{"formula": "rhombohedral intermetallic Sc₄Co₂Au", "sg": "R3̄m", "xc": "r2SCAN + spin-orbit coupling", "magneto-crystalline anisotropy energy density K_MCA [MJ/m³]": 1.63, "magnetic anisotropy ΔE [meV per magnetic atom]": 0.65}
{"formula": "NiRhPt2", "sg": "I4/mmm", "xc": "r2SCAN + spin-orbit coupling", "magneto-crystalline anisotropy energy density K_MCA [MJ/m³]": 7.39, "magnetic anisotropy ΔE [meV per magnetic atom]": 1.3, "magnetocrystalline anisotropy field μ₀H_A [T]": 35, "magnetic hardness parameter κ": 5.72, "upper bound on (BH)_max [kJ/m³]": 57}
{"formula": "Mn2Fe7", "sg": "P-3m1", "xc": "r2SCAN + spin-orbit coupling", "magneto-crystalline anisotropy energy density K_MCA [MJ/m³]": -0.10, "magnetic anisotropy ΔE [meV per magnetic atom]": -0.0080}
{"formula": "orthorhombic magnesium manganese gallium nitride (Mg₂MnGaN₄)", "sg": "Pmn2₁", "xc": "r2SCAN + spin-orbit coupling", "magneto-crystalline anisotropy energy density K_MCA [MJ/m³]": 0.0026, "magnetic anisotropy ΔE [meV per magnetic atom]": 0.0015}